Ge1 Rh1 Sc1 (No. 62), (010) surface, 8.2 Å thick layer | PBEsol | E_surf 1.9 J m⁻²
Co2 Ni2 Pd1 (No. 139), (110) surface, 3.6 Å thick layer | HSE06 (remark: doubtful: it includes the strain energy of another functional's geometry) | E_surf 1.5 J m⁻²
Ca2 Ga2 Sr1 Zn2 (No. 166), (11-20) surface, 4.5 Å thick layer | PET-OMAD-S (machine-learned potential) | E_surf 0.6 J m⁻²
Ru1 Ta5 (No. 123), (110) surface, 6.8 Å thick layer | MS-PBEl (remark: doubtful: it includes the strain energy of another functional's geometry) | E_surf 2.8 J m⁻²
Fe1 Ir4 Ru4 (No. 139), (100) surface, 8.0 Å thick layer | HSE06 (remark: doubtful: it includes the strain energy of another functional's geometry) | E_surf 3.1 J m⁻²
Cs2 Pd1 Te2 (No. 71), (100) surface, 8.1 Å thick layer | PBEsol | E_surf 0.5 J m⁻²
Bi2 Pd1 (No. 225), (110) surface, 11.9 Å thick layer | r2SCAN | E_surf 0.5 J m⁻²
beta-TaNO (No. 14), (110) surface, 3.5 Å thick layer | r2SCAN | E_surf 1.5 J m⁻²
Cu2 Mg1 Zn4 (No. 166), (10-11) surface, 10.8 Å thick layer | BEEF-vdW (remark: doubtful: it includes the strain energy of another functional's geometry) | E_surf 0.8 J m⁻²
NaCl-type scandium arsenide, (001) surface, 16.2 Å thick layer | r2SCAN+SOC (remark: doubtful: it includes the strain energy of another functional's geometry) | E_surf 0.7 J m⁻²
ordered Cd₀.₂₅Hg₀.₇₅Se₀.₅Te₀.₅ (No. 160), (11-20) surface, 6.7 Å thick layer | r2SCAN | E_surf 0.2 J m⁻²
Co3 Rh1 Ru3 (No. 160), (11-20) surface, 5.2 Å thick layer | PBEsol | E_surf 2.9 J m⁻²